First-principles data

With r2SCAN+rVV10, we obtain for an unsupported 8-cation-layer HfO2 (-101) slab cleaved from the monoclinic P21/c phase (3 O replaced by 2 F apiece on each surface per 35 Å² cell) (remark: not checked against measurements; the k-mesh can miss a band edge) an E_vac − E_VBM averaged over both surfaces of 8.50 eV, a mean electron affinity of the two faces of 3.76 eV and a computed E_gap (counting any surface states) of 4.7 eV.

Calculations on a freestanding (001)-oriented ZrO2 thin film 6 cation layers thick, cut from the ferroelectric orthorhombic Pca2_1 phase (polar axis along c, under -1.5% biaxial strain, clean surfaces labeled by the as-cut polarization) with one-shot HSE06 on r2SCAN+rVV10 orbitals and geometries (remark: not checked against measurements; the film left that phase as it relaxed, and what it became depends on the search; the k-mesh can miss a band edge) yield an ionization energy I at the face with positive polarization charge of 8.36 eV, an IP (P⁻ surface) of 8.36 eV, an EA of the positively polarized surface of 3.23 eV, an electron affinity (EA) on the face with negative polarisation charge of 3.23 eV and a computed E_gap (counting any surface states) of 5.1 eV.